Simulation summary

formula	symmetry	case	method	remark	result
ZrTi2NbSi8	#6	uniaxial ε_[100] = +2%, ε_⊥ = 0	DFT-r2SCAN	-	mean NN distance 2.530 Å; smallest first-neighbour distance of niobium 2.671 Å; distance from niobium to the furthest atom in its first coordination sphere 2.939 Å
L12 LuAl3	-	biaxially strained by +2% in the (001) plane	DFT-PBEsol	-	atomic volume 18.6 Å^3/atom
InSbTe3	-	sheet, on the lattice of BiSbTe3	DFT-PBE	-	work function φ 5.24 eV
tantalum pentoxide	#65	-1.5% (010) biaxial strain, out-of-plane dimension fixed	DFT (LDA)	doubtful	conduction-band effective mass 0.38 mₑ
ordered Hf0.2Zr0.8O2	#139	biaxially strained by -0.75% in the (001) plane	SevenNet-l3i5+D3(BJ) (machine-learned potential)	-	ΔE vs. the undeformed cell 1.897 meV/atom; average in-plane normal stress (+ tensile, − compressive) -3.591 GPa
Ag2CoAl	#123	pressure: 6 GPa	DFT-PBEsol	-	atomic volume 13.7 Å^3/atom
CsCu3HfSe4	#215	-	MACE-MPA-0 (machine-learned potential)	-	atomic volume 29.4 Å^3/atom
TiNbO4	#119	-	DFT-r2SCAN	-	net magnetic moment μ 0.13 μB per atom
Si2CGe	P3m1	+2.4% uniaxial strain along [11-20]	DFT-PBEsol	doubtful	ΔE vs. the undeformed cell 2.661 meV/atom
La2MoO6	#121	-	DFT-r2SCAN	doubtful: it includes the strain energy of another functional's geometry	E_form -3.15 eV per atom
InGa2AlO6	R3	-	RPBE+D3	doubtful	harmonic mean of the directional hole effective masses 1.658 mₑ
MoCu	#129	-	PET-OMat-S (machine-learned potential)	-	atomic volume 14.1 Å^3/atom
CaZnGeSe3	#174	-	DFT-PBE	-	E_form -0.61 eV per atom
HfZrSi2O8	#119	-	DFT (LDA)	-	conduction-band effective mass 1.93 mₑ
FeYAsS	#129	ferromagnetic (110) planes stacked antiferromagnetically	SCAN	-	D(E) averaged from about 0.4 eV below to about 0.4 eV above E_F 0.232 states/eV per atom; highest spin magnetic moment among all atomic sites 2.741 μ_B
ordered In0.5Al0.5N	#31	biaxially strained by -1.5% in the (001) plane	PBE+D3(BJ)	-	harmonic mean of the directional hole effective masses 0.428 mₑ
Ti2Ru3Al3	P-4m2	+1.6% biaxial strain in the (100) plane	rev-vdW-DF2	-	D(E) averaged from about 0.2 eV below to about 0.2 eV above E_F 0.514 states/eV per atom
defect chalcopyrite zinc gallium selenide	#82	-	DFT-PBEsol	-	atomic volume 23.5 Å^3/atom
Fe2CoPt	#47	fixed Fe2CoNi cell	DFT (LDA)	-	D(E) averaged from about 0.2 eV below to about 0.2 eV above E_F 1.595 states/eV per atom; mean magnitude of the group velocity on the Fermi surface 2.336 10⁵ m/s; degree of spin polarisation around E_F 42.19 %; highest spin magnetic moment among all atomic sites 1.820 μ_B
Ga2Al3Sb4As	#160	-	PET-OMAD-S (machine-learned potential)	-	bulk modulus B 52 GPa
ordered Ge0.25Si0.75	#42	-	PET-MAD-S 1.6 (machine-learned potential)	-	atomic volume 21.9 Å^3/atom
EuSe	Fm-3m	on the lattice of EuS	DFT-PBEsol	doubtful	D(E) averaged from about 0.2 eV below to about 0.2 eV above E_F 0.767 states/eV per atom; degree of spin polarisation around E_F 79.79 %
TiVO4	Cmmm	-	MS2	-	net magnetic moment μ 0.17 μB per atom
ordered W0.25Mo0.75Se2	#25	biaxially strained by -0.75% in the (010) plane	optB88-vdW	-	harmonic mean of the directional hole effective masses 1.016 mₑ; ΔE vs. the undeformed cell 1.587 meV/atom; average in-plane normal stress (+ tensile, − compressive) -1.575 GPa